DFT results

hcp Lu, uniaxial strain ε = +1% along [0001] by DFT (PBEsol) → basal-plane resistivity scaling figure of merit (ρ_0λ) 13.38 10⁻¹⁶ Ω m², c-axis resistivity scaling figure of merit (ρ_0λ) 5.860 10⁻¹⁶ Ω m², total energy per atom referenced to zero strain 0.931 meV atom⁻¹, axial stress under uniaxial loading (tensile positive) 0.939 GPa
TiCoAg2 (space group P4mm), on the lattice of TiCoCu2 by DFT (PBEsol) → basal-plane resistivity scaling figure of merit (ρ_0λ) 10.68 10⁻¹⁶ Ω m², c-axis resistivity scaling figure of merit (ρ_0λ) 38.13 10⁻¹⁶ Ω m²
β′-ZnAu, uniaxial strain ε = +0.5% along [111] by PBE+D3 → basal-plane resistivity scaling figure of merit (ρ_0λ) 8.327 10⁻¹⁶ Ω m², c-axis resistivity scaling figure of merit (ρ_0λ) 8.076 10⁻¹⁶ Ω m², total energy per atom referenced to zero strain 0.131 meV atom⁻¹, axial stress under uniaxial loading (tensile positive) 0.583 GPa
Zr2TaC2N (space group P3m1) by DFT (PBEsol) → basal-plane resistivity scaling figure of merit (ρ_0λ) 10.59 10⁻¹⁶ Ω m², c-axis resistivity scaling figure of merit (ρ_0λ) 13.36 10⁻¹⁶ Ω m², ν (Hill average) 0.227, aggregate compressional wave velocity V_P 7.421 km/s, speed of sound (shear waves, polycrystal) 4.412 km/s, Debye temperature from elastic wave velocities 637.9 K
Pd (space group Fm-3m), +0.75% biaxial strain in the (001) plane by DFT (LDA) → basal-plane resistivity scaling figure of merit (ρ_0λ) 4.000 10⁻¹⁶ Ω m², c-axis resistivity scaling figure of merit (ρ_0λ) 3.994 10⁻¹⁶ Ω m²
MoTiC (space group P3m1) by DFT (r2SCAN) → basal-plane resistivity scaling figure of merit (ρ_0λ) 37.34 10⁻¹⁶ Ω m², c-axis resistivity scaling figure of merit (ρ_0λ) 30.76 10⁻¹⁶ Ω m²
epsilon-ZrH2 by DFT (PBE) → basal-plane resistivity scaling figure of merit (ρ_0λ) 19.79 10⁻¹⁶ Ω m², c-axis resistivity scaling figure of merit (ρ_0λ) 17.92 10⁻¹⁶ Ω m²
MoWN (space group R3m) by DFT (r2SCAN) → basal-plane resistivity scaling figure of merit (ρ_0λ) 9.989 10⁻¹⁶ Ω m², c-axis resistivity scaling figure of merit (ρ_0λ) 14.30 10⁻¹⁶ Ω m²